As1 I1 Mg1 Zn1 (space group R-3m), temperature: 900, bands: hse06, carriers: electrons, doping: 19 by strained cells' levels (r2SCAN, without spin-orbit coupling) → CBM deformation potential E_def 3.1 eV
InNbI3 (space group P-1) by r2SCAN+rVV10 → average volume per atom 33 Å^3/atom
Cu3AsO3 (space group R3c), no spin by r2SCAN+U → average volume per atom 15 Å^3/atom
As1 Ba1 Cs1 Se4 (space group Pnma), (100)-oriented surface by r2SCAN+rVV10 → E_surf 0.2 J/m2